Calculations on Ru2 Te2 Y5 [Cmce] with r²SCAN+rVV10 yield an ε_2^inter(3 eV) of 13 and an ε_2^inter(5 eV) of 9.2.